First-principles data

Zr3NiRhAuAl3 (P-6) was studied in DFT-r2SCAN, where its 4d-projected local density of states at the Fermi level per eV per zirconium atom equals 0.40, its 3d-projected local density of states at the Fermi level per eV per nickel atom equals 0.20, its 4d-projected local density of states at the Fermi level per eV per rhodium atom equals 0.19, its 5d-projected local density of states at the Fermi level per eV per gold atom equals 0.076 and its 3p-projected local density of states at the Fermi level per eV per aluminum atom equals 0.13.
Hf2TiRh (P4/mmm) was studied in DFT-r2SCAN, where its 5d-projected local density of states at the Fermi level per eV per hafnium atom equals 0.41, its 3d-projected local density of states at the Fermi level per eV per titanium atom equals 0.36 and its 4d-projected local density of states at the Fermi level per eV per rhodium atom equals 0.31.
Au5Si (Cm) was studied in DFT-r2SCAN, where its 5d-projected local density of states at the Fermi level per eV per gold atom equals 0.077 and its 3p-projected local density of states at the Fermi level per eV per silicon atom equals 0.27.
CaCoZn (Cm) was studied in DFT-r2SCAN, where its 3d-projected local density of states at the Fermi level per eV per calcium atom equals 0.24, its 3d-projected local density of states at the Fermi level per eV per cobalt atom equals 0.25 and its 3d-projected local density of states at the Fermi level per eV per zinc atom equals 0.006.